First-principles data

Compound; Case; Functional; Result
gas-phase proton-transfer reaction Sc(NH2)Cl2 + NH3 → Sc(NH2)2Cl + HCl; -; ωB97X-D3(BJ); "Sc-N distance (new bond, first product) 1.97 angstrom; first-product Mayer bond order for the newly created Sc–N bond 1.04; Hirshfeld atomic charge of scandium in product 1 0.74 e; length of the new hydrogen–chlorine bond in the second reaction product 1.28 angstrom; Mayer bond order of the new H-Cl bond in the second product 0.99"
transition state of the gas-phase protolysis Sc(Me-amd)Cp2 + HCl → ScCp2Cl + HMe-amd; "singlet path, step 2 of 2; HMe-amd: N,N'-dimethylacetamidine, Me-amd: N,N'-dimethylacetamidinate"; ωB97X-D3(BJ); "Sc-N bond length (bond that breaks during the reaction) 2.29 angstrom; Mayer bond index of the Sc-N bond that the reaction cleaves 0.83; H-Cl bond length (bond that breaks during the reaction) 1.91 angstrom; Mayer bond index of the H-Cl bond that the reaction cleaves 0.34; r_Sc–Cl (bond formed during the reaction) 3.71 angstrom; MBO(Sc–Cl) for the bond formed during the reaction 0.17"